| Compound | Symmetry | System | Theory | Remark | Formation energy [eV] |
|---|---|---|---|---|---|
| ScGeNbO₆ | P4₂nm | neutral germanium vacancy, 36-atom host supercell, chemical potentials taken from the elemental phases | vdW-DF | doubtful: it includes the strain energy of another functional's geometry | 9.2 |
| RhPd₂In₄ intermetallic | I4/mmm | neutral palladium vacancy, 28-atom host supercell, chemical potentials taken from the elemental phases | DFT-PBEsol | - | 0.9 |
| Ta₃Si₂ (tantalum silicide) | P4/mbm | neutral tantalum vacancy (6-fold site), 30-atom supercell, Si-rich conditions | SCAN+rVV10 | doubtful: it includes the strain energy of another functional's geometry | 1.1 |
| Ca₃In₄Ge₂ (calcium indium germanide) | P31m | neutral indium vacancy (12-fold site), 27-atom host supercell, chemical potentials taken from the elemental phases | MACE-MPA-0 (machine-learned potential) | - | 0.4 |